ScPdCu3Ni in R3m, rhombohedral / DFT-PBEsol / volume: 13.0 Å³/atom
WRh in P4/nmm, tetragonal / PET-OMAD-S (machine-learned potential) / lowest optical phonon at the zone centre (negative if imaginary): 80.72 cm⁻¹